Computed values

Task: estimate the DD-PBE0 on HSE06 geometries result for a cadmium dopant on a gallium site complexed with a manganese dopant on a gallium site in wurtzite GaN (space group P63mc) (charge 0, spin 3/2, about Cs symmetry, nucleus: Ga with 4 N at 1.94 to 1.97 Å, 3.17 Å from the atom with the most spin, mean of 2 alike).
Answer: quadrupole coupling eQVzz/h of ⁶⁹Ga 7.66 MHz and net spin on the atom (in its Voronoi cell) 0.006 electrons